DFT results

Crystal & Symmetry & Case & Theory & Result \\
\hline
shandite-type Rh3Pb2S2 & - & +2% biaxial strain in the (0001) plane, other dimensions held & PBEsol & mean density of states in a window of roughly ±0.2 eV centred on EF 0.581 states/eV per atom; E_strain 10.72 meV per atom; average in-plane stress (tensile positive) 4.386 GPa \\
nickel disilicide (NiSi2) & Fm-3m & +3% uniaxial strain along [001], other dimensions held & LDA & mean density of states in a window of roughly ±0.2 eV centred on EF 0.296 states/eV per atom; mean magnitude of the group velocity on the Fermi surface 6.756 10⁵ m/s; E_strain 7.212 meV per atom; uniaxial stress σ (positive in tension) 5.971 GPa \\
Ti2Ta2NbCo5 & P4/mmm & +3% biaxial strain in the (110) plane & WC & mean density of states in a window of roughly ±0.2 eV centred on EF 1.076 states/eV per atom \\
Fe7Co & Cmmm & - & LDA & mean density of states in a window of roughly ±0.2 eV centred on EF 1.013 states/eV per atom; spin polarization near the Fermi level 31.26 %; largest atomic spin magnetic moment 2.271 μB \\
PdO & P63mc & - & PBEsol & mean density of states in a window of roughly ±0.2 eV centred on EF 0.604 states/eV per atom; mean magnitude of the group velocity on the Fermi surface 3.089 10⁵ m/s \\
Pb2ZrTaO6 & P4/mmm & - & LAK & mean density of states in a window of roughly ±0.2 eV centred on EF 0.456 states/eV per atom \\
rammelsbergite (NiAs2) & Pnnm & - & WC & mean density of states in a window of roughly ±0.2 eV centred on EF 0.408 states/eV per atom \\
MoWN2 & Imm2 & - & PBE & mean density of states in a window of roughly ±0.2 eV centred on EF 0.532 states/eV per atom; mean magnitude of the group velocity on the Fermi surface 5.787 10⁵ m/s \\